r2SCAN gives Ti6CrFe5N2 [R-3m] a site magnetic moment (max.) of 2.40 μB, a Js of 0.43 T and a Fermi-level spin polarization magnitude of 21 %. r2SCAN predicts that rhombohedral FeScAlVN4 [R3m] (remark: the magnetic order is undecided) has a site magnetic moment (max.) of 3.09 μB, a Js of 0.00 T, a Fermi-level spin polarization magnitude of 0.00 % and an energy gain of the FM state over the most stable alternative spin configuration of -85 meV per magnetic atom. r2SCAN gives monoclinic Eu2Y2Se5 [C2/m] (remark: the magnetic order is undecided) a site magnetic moment (max.) of 6.81 μB, a Js of 0.63 T, a Fermi-level spin polarization magnitude of 95 % and an energy gain of the FM state over the most stable alternative spin configuration of 0.0 meV per magnetic atom. r2SCAN+U predicts that NaLaMn2O6 [Pmma] has a site magnetic moment (max.) of 2.43 μB, a Js of 0.00 T and an energy gain of the FM state over the most stable alternative spin configuration of -49 meV per magnetic atom. r2SCAN gives triclinic CuHfVO5 [P-1] a site magnetic moment (max.) of 0.81 μB, a Js of 0.00 T and a Fermi-level spin polarization magnitude of 100 %. r2SCAN+U gives CaTi2O4-type iron(II,III) oxide a site magnetic moment (max.) of 3.89 μB, a Js of 0.00 T and an energy gain of the FM state over the most stable alternative spin configuration of -106 meV per magnetic atom. Measurements on Fe3O4 (Fd-3m) find an ordered moment of 3.7 μB (powder, for Fe, 298 K, B (octahedral) site, room temperature uncertain). Measurements on Fe3O4 (inverse spinel, Fd-3m) find a saturation magnetisation of 0.603 T (saturation). r2SCAN predicts that orthorhombic CaAgCu2Co2Ge2O12 [Pnnn] has a site magnetic moment (max.) of 0.59 μB, a Js of 0.06 T and an energy gain of the FM state over the most stable alternative spin configuration of 27 meV per magnetic atom. r2SCANh predicts that orthorhombic potassium manganate (K2MnO4) [Pnma] (remark: the magnetic order is undecided) has a site magnetic moment (max.) of 0.78 μB, a Js of 0.10 T and an energy gain of the FM state over the most stable alternative spin configuration of 0.0 meV per magnetic atom. r2SCAN+U predicts that Mn2O(PO4) [C2/c] has a site magnetic moment (max.) of 4.17 μB, a Js of 0.00 T and an energy gain of the FM state over the most stable alternative spin configuration of -20 meV per magnetic atom. r2SCAN+U predicts that orthorhombic AgCrVO4 [Pnma] has a site magnetic moment (max.) of 2.42 μB, a Js of 0.64 T and an energy gain of the FM state over the most stable alternative spin configuration of 10 meV per magnetic atom. r2SCAN+U+rVV10 predicts that triclinic AuCrF7 [P-1] has a site magnetic moment (max.) of 1.54 μB, a Js of 0.00 T and an energy gain of the FM state over the most stable alternative spin configuration of -1 meV per magnetic atom. r2SCAN+U predicts that Mn3F8 [P21/c] has a site magnetic moment (max.) of 4.16 μB, a Js of 1.03 T and an energy gain of the FM state over the most stable alternative spin configuration of 6 meV per magnetic atom.